Computed values

HSE06 run on FeSi (space group Fm-3m, #225) (remark: not the ground state) finished: maximum atom-resolved spin moment = 2.917 Bohr magnetons
rev-vdW-DF2 run on ZrCl3 (space group P63/mcm), +0.8% biaxial strain in the (0001) plane (remark: doubtful: the k-points may have missed a band edge, or a crossing of bands) finished: near-Fermi-level density of states (DOS, window half-width ≈ 0.2 eV) = 0.260 states/eV per atom
PBE run on PbRuO3 (space group Pm-3m, #221) finished: mean atomic volume = 12.7 A^3/atom
AM05 run on AgPbAs (space group P42/mmc) finished: near-Fermi-level density of states (DOS, window half-width ≈ 0.2 eV) = 0.254 states/eV per atom
LAK run on CrMnPGe (space group Cm, #8), uniaxial [100] strain of -2% (remark: doubtful) finished: near-Fermi-level density of states (DOS, window half-width ≈ 0.4 eV) = 0.426 states/eV per atom, maximum atom-resolved spin moment = 2.642 Bohr magnetons
PBEsol run on W2GeSi3 (space group Cmmm), -2% uniaxial strain along [100] finished: lowest ω_opt(Γ) (< 0 if imaginary) = 119.8 cm⁻¹
PBE+U run on RbCu2FeF6 (space group Fm-3m, #225) finished: maximum atom-resolved spin moment = 4.420 Bohr magnetons
PBEsol run on LaScAl2O6 (space group I-42m, #121) finished: theoretical energy band gap = 3.06 eV